r2SCAN on HSE06 geometries gives Zn(Al)–Zn(Al) in w-AlN (charge -1, spin 1/2, about Cs symmetry, nucleus: N with 4 Al at 1.88 to 1.90 Å, 2.95 Å from the atom with the most spin, mean of 2 alike) a CQ(¹⁴N) of 0.13 MHz and a Voronoi spin population of the atom of 0.018 electrons. r2SCAN on HSE06 geometries predicts that Fe(Ga)–As(N) in wurtzite GaN (charge +1, spin 2, about C3v symmetry, nucleus: N with 4 Ga at 1.97 to 2.00 Å, 2.66 Å from the atom with the most spin) (remark: may be spin-contaminated) has a CQ(¹⁴N) of 0.29 MHz and a Voronoi spin population of the atom of 0.018 electrons.